Within r2SCAN, an O atom (bonded to 4 In; 3.98 Å from the defect) at an O vacancy holding two H (charge +2; as one H on metal and a hydroxyl; the missing O was bonded to 2 In and 2 Zn; nearest metals Zn at 1.9 Å, In at 2.1 Å, Zn at 2.6 Å, In at 3.0 Å and In at 3.6 Å) in amorphous ternary oxide containing indium and zinc in a mole ratio of 1 to 1 (remark: not checked against measurements; a learned potential made the glass; without the cell's charged background, about 0.2 eV higher per unit of positive charge; with the core hole its sign may differ) is found to have an initial-state O 1s core-level binding energy shift relative to the O average in the defect-free film of 0.14 eV and an initial-state O 1s core-level shift (CLS) from the same atom's binding energy in the pristine structure of 0.01 eV. Within r2SCAN, an O atom (bonded to 3 Ga; 2.48 Å from the defect) at interstitial H (charge -1; as H on metal; nearest metals Ga at 1.6 Å, Ga at 2.0 Å, Ga at 2.9 Å, Ga at 3.0 Å and In at 3.1 Å) in amorphous In-Ga oxide (In:Ga = 1:2) (remark: not checked against measurements; a learned potential made the glass; usually not the lowest form at this charge; without the cell's charged background, about 0.2 eV higher per unit of positive charge; with the core hole its sign may differ) is found to have an initial-state O 1s core-level binding energy shift relative to the O average in the defect-free film of 0.19 eV and an initial-state O 1s core-level shift (CLS) from the same atom's binding energy in the pristine structure of -0.07 eV. Within r2SCAN, an O atom (bonded to 2 Ga and 1 Zn; 2.97 Å from the defect) at an O vacancy holding one H (charge +1; as H on metal; the missing O was bonded to 2 Ga and 1 Zn; nearest metals Ga at 1.7 Å, Ga at 1.7 Å, Zn at 2.6 Å, Ga at 3.5 Å and Zn at 3.5 Å) in amorphous In-Ga-Zn-O (In:Ga:Zn = 2:3:1) (remark: not checked against measurements; a learned potential made the glass; includes a lasting rearrangement of the glass; without the cell's charged background, about 0.2 eV higher per unit of positive charge; with the core hole its sign may differ) is found to have an initial-state O 1s core-level binding energy shift relative to the O average in the defect-free film of 0.44 eV and an initial-state O 1s core-level shift (CLS) from the same atom's binding energy in the pristine structure of -0.14 eV. Within r2SCAN, an O atom (bonded to 1 Ga and 2 Zn; 3.23 Å from the defect) at an O vacancy (charge +2; the missing O was bonded to 2 Ga and 2 Zn; nearest metals Ga at 1.7 Å, Zn at 2.1 Å, Ga at 2.5 Å, Zn at 2.7 Å and Ga at 3.1 Å) in amorphous InGaZnO4 of low density (4.75 g/cm³) (remark: not checked against measurements; a learned potential made the glass; includes a lasting rearrangement of the glass; without the cell's charged background, about 0.2 eV higher per unit of positive charge; with the core hole its sign may differ) is found to have an initial-state O 1s core-level binding energy shift relative to the O average in the defect-free film of 0.34 eV and an initial-state O 1s core-level shift (CLS) from the same atom's binding energy in the pristine structure of 0.51 eV. Within r2SCAN, an O atom (bonded to 2 Ga and 1 Zn; 3.50 Å from the defect) at interstitial H (charge -1; as a hydroxyl; nearest metals Zn at 2.3 Å, Ga at 2.4 Å, Ga at 2.5 Å, Zn at 2.6 Å and Ga at 3.3 Å) in amorphous Ga-Zn oxide (Ga:Zn = 2:1) (remark: not checked against measurements; a learned potential made the glass; it may ionize in a larger cell; metals trap two of the electrons; without the cell's charged background, about 0.2 eV higher per unit of positive charge; with the core hole its sign may differ) is found to have an initial-state O 1s core-level binding energy shift relative to the O average in the defect-free film of -0.12 eV and an initial-state O 1s core-level shift (CLS) from the same atom's binding energy in the pristine structure of 0.11 eV. Within r2SCAN, an O atom (neighbours Ga at 1.93 Å (which has 4 O), In at 2.20 Å (5 O), In at 2.37 Å (5 O), In at 2.42 Å (6 O); 3.18 Å from the defect) at an O vacancy (charge 0; the missing O was bonded to 2 In and 2 Ga; nearest metals Ga at 1.7 Å, In at 2.3 Å, Ga at 2.4 Å, In at 2.5 Å and Ga at 3.5 Å) in amorphous ternary oxide containing indium and gallium in a mole ratio of 3 to 1 (remark: not checked against measurements; a learned potential made the glass; the structure isn't a minimum in HSE06; it may ionize in a larger cell; with the core hole its sign may differ) is found to have an initial-state O 1s core-level binding energy shift relative to the O average in the defect-free film of 1.01 eV and an initial-state O 1s core-level shift (CLS) from the same atom's binding energy in the pristine structure of 0.95 eV. An O atom (bonded to 4 Zn; 3.16 Å from the defect) at an O vacancy (charge +2; the missing O was bonded to 1 Ga and 3 Zn; nearest metals Zn at 2.3 Å, Zn at 2.4 Å, Zn at 2.6 Å, Ga at 3.0 Å and Zn at 3.4 Å) in amorphous In-Ga-Zn oxide (In:Ga:Zn = 2:1:3) was studied in r2SCAN (remark: not checked against measurements; a learned potential made the glass; without the cell's charged background, about 0.2 eV higher per unit of positive charge; with the core hole its sign may differ), where its initial-state O 1s core-level binding energy shift relative to the O average in the defect-free film equals 0.02 eV and its initial-state O 1s core-level shift (CLS) from the same atom's binding energy in the pristine structure equals 0.23 eV. Within r2SCAN, an O atom (bonded to 1 In and 2 Ga; 3.95 Å from the defect) at interstitial H (charge -1; as a hydroxyl; nearest metals Ga at 2.5 Å, Ga at 2.6 Å, Ga at 2.8 Å, Ga at 3.0 Å and Ga at 3.2 Å) in amorphous ternary oxide containing indium and gallium in a mole ratio of 1 to 5 (remark: not checked against measurements; a learned potential made the glass; metals trap two of the electrons, and in HSE06 such forms are almost never as stable as charge +1; includes a lasting rearrangement of the glass; without the cell's charged background, about 0.2 eV higher per unit of positive charge; with the core hole its sign may differ) is found to have an initial-state O 1s core-level binding energy shift relative to the O average in the defect-free film of 0.39 eV and an initial-state O 1s core-level shift (CLS) from the same atom's binding energy in the pristine structure of 0.03 eV. An O atom (bonded to 1 In, 1 Ga and 2 Zn; to 1 In, 1 Ga and 1 Zn without the defect; 3.66 Å from the defect) at an O vacancy holding one H (charge +1; as H on metal; the missing O was bonded to 2 In and 2 Zn; nearest metals Zn at 2.0 Å, In at 2.1 Å, In at 2.1 Å, Ga at 3.7 Å and Ga at 3.7 Å) in amorphous In-Ga-Zn oxide (In:Ga:Zn = 5:1:6) was studied in r2SCAN (remark: not checked against measurements; a learned potential made the glass; includes a lasting rearrangement of the glass; without the cell's charged background, about 0.2 eV higher per unit of positive charge; with the core hole its sign may differ), where its initial-state O 1s core-level binding energy shift relative to the O average in the defect-free film equals 0.12 eV and its initial-state O 1s core-level shift (CLS) from the same atom's binding energy in the pristine structure equals 0.25 eV. An O atom (bonded to 3 In and 1 Ga; 3.55 Å from the defect) at interstitial H (charge -1; as a hydroxyl; nearest metals In at 2.4 Å, In at 2.5 Å, In at 2.5 Å, In at 2.9 Å and Ga at 3.2 Å) in amorphous ternary oxide containing indium and gallium in a mole ratio of 2 to 1 was studied in r2SCAN (remark: not checked against measurements; a learned potential made the glass; it may ionize in a larger cell; metals trap two of the electrons, and in HSE06 such forms are almost never as stable as charge +1; includes a lasting rearrangement of the glass; without the cell's charged background, about 0.2 eV higher per unit of positive charge; with the core hole its sign may differ), where its initial-state O 1s core-level binding energy shift relative to the O average in the defect-free film equals 0.02 eV and its initial-state O 1s core-level shift (CLS) from the same atom's binding energy in the pristine structure equals 0.00 eV. An O atom (bonded to 3 In and 1 Zn; 2.75 Å from the defect) at interstitial H (charge -1; as H on metal; nearest metals Zn at 1.9 Å, Ga at 2.0 Å, In at 2.1 Å, In at 3.1 Å and In at 3.1 Å) in amorphous In-Ga-Zn-O (In:Ga:Zn = 10:1:1) was studied in r2SCAN (remark: not checked against measurements; a learned potential made the glass; usually not the lowest form at this charge; without the cell's charged background, about 0.2 eV higher per unit of positive charge; with the core hole its sign may differ), where its initial-state O 1s core-level binding energy shift relative to the O average in the defect-free film equals 0.42 eV and its initial-state O 1s core-level shift (CLS) from the same atom's binding energy in the pristine structure equals -0.08 eV. Within r2SCAN, an O atom (bonded to 3 In and 1 Ga; 3.14 Å from the defect) at an O vacancy (charge 0; the missing O was bonded to 3 In and 1 Ga; nearest metals In at 1.7 Å, In at 2.0 Å, In at 2.4 Å, Ga at 2.4 Å and Ga at 3.4 Å) in amorphous ternary oxide containing indium and gallium in a mole ratio of 1 to 1 (remark: not checked against measurements; a learned potential made the glass; with the core hole its sign may differ) is found to have an initial-state O 1s core-level binding energy shift relative to the O average in the defect-free film of 0.30 eV and an initial-state O 1s core-level shift (CLS) from the same atom's binding energy in the pristine structure of 0.04 eV.